Computed values

With HSE06+D3(BJ), we obtain for InGaAt6 (space group C2) a harmonic average of the effective mass of holes over crystal directions of 0.859 m_0, a G_Hill of 9.33 GPa, an E_VRH of 23.82 GPa, a largest normal-mode wavenumber at the simulation cell's Brillouin-zone center of 166.1 cm^-1, an enthalpy of mixing ΔH_mix from the C2/m end members InAt3 and GaAt3 of 4.366 meV atom⁻¹ and a VRH Poisson's ratio of 0.277.
Calculations on CaIn2Te4 (space group I4/m) with DFT-LDA yield a harmonic average of the effective mass of holes over crystal directions of 0.256 m_0, a G_Hill of 11.28 GPa, an E_VRH of 28.55 GPa, a C11 of 37.05 GPa and a C12 of 11.68 GPa.
Calculations on Ga4SiGeTe2 (space group I-4) with GGA-PBEsol yield a harmonic average of the effective mass of holes over crystal directions of 0.093 m_0, a G_Hill of 31.30 GPa, an E_VRH of 78.64 GPa, a largest normal-mode wavenumber at the simulation cell's Brillouin-zone center of 382.5 cm^-1, an enthalpy of mixing ΔH_mix from the I-42d end members Ga2SiTe and Ga2GeTe of 0.487 meV atom⁻¹ and a VRH Poisson's ratio of 0.256.
Calculations on Li2CuPS4 (space group I-4) with r²SCAN yield a harmonic average of the effective mass of holes over crystal directions of 1.384 m_0 and a largest normal-mode wavenumber at the simulation cell's Brillouin-zone center of 510.6 cm^-1.
Calculations on HIrS2 (space group R3m) with r²SCAN yield a harmonic average of the effective mass of holes over crystal directions of 0.956 m_0.
Calculations on KLi2VO4 (space group I-42m) with SOGGA11 (remark: doubtful: it relaxed to a cell whose proportions differ from the given one's by over 8%) yield a harmonic average of the effective mass of holes over crystal directions of 3.541 m_0.
With r²SCAN, we obtain for HgZn5S4Te2 (space group Cm) (remark: doubtful) a harmonic average of the effective mass of holes over crystal directions of 0.368 m_0.
Calculations on In2AlGaSe6 (space group P1) with r²SCAN yield a harmonic average of the effective mass of holes over crystal directions of 0.456 m_0, a largest normal-mode wavenumber at the simulation cell's Brillouin-zone center of 392.1 cm^-1 and an enthalpy of mixing ΔH_mix from the Cc end members InGaSe3 and InAlSe3 of 0.429 meV atom⁻¹.
With r²SCAN+D3(BJ)-ATM, we obtain for TiS2Br2 (space group C2/m) a harmonic average of the effective mass of holes over crystal directions of 2.829 m_0 and a largest normal-mode wavenumber at the simulation cell's Brillouin-zone center of 592.3 cm^-1.
With AM05, we obtain for K2Na2MgZn3P4 (space group Fmm2) (remark: doubtful) a harmonic average of the effective mass of holes over crystal directions of 0.545 m_0.
With TPSS, we obtain for Rb2AuF (space group R-3m) a harmonic average of the effective mass of holes over crystal directions of 1.976 m_0.
With rVV10, we obtain for Sb2N2TeSe (space group P-1) a harmonic average of the effective mass of holes over crystal directions of 0.246 m_0 and a largest normal-mode wavenumber at the simulation cell's Brillouin-zone center of 2295 cm^-1.
With PBEsol+U+SOC, we obtain for CrAlH6 (space group R-3) a harmonic average of the effective mass of holes over crystal directions of 0.688 m_0, a max. atomic spin moment ms of 3.185 μ_B and a largest single-atom μ_orb (magnitude) of 0.024 μ_B.
With optB88-vdW, we obtain for Li2TeBr6 (space group P-31m) a harmonic average of the effective mass of holes over crystal directions of 1.882 m_0, a G_Hill of 9.89 GPa, an E_VRH of 25.05 GPa, a C11 of 41.32 GPa, a C12 of 10.99 GPa and a C13 of 8.28 GPa.
With AM05, we obtain for Al2Si2AsP (space group Cm) a harmonic average of the effective mass of holes over crystal directions of 0.267 m_0 and an enthalpy of mixing ΔH_mix from the P3m1 end members AlSiP and AlSiAs of 1.318 meV atom⁻¹.
Calculations on Tl2LiIrCl6 (space group I4/m) with GGA-PBEsol yield a harmonic average of the effective mass of holes over crystal directions of 1.552 m_0, a G_Hill of 7.77 GPa, an E_VRH of 21.45 GPa, a C11 of 51.43 GPa and a C12 of 20.54 GPa.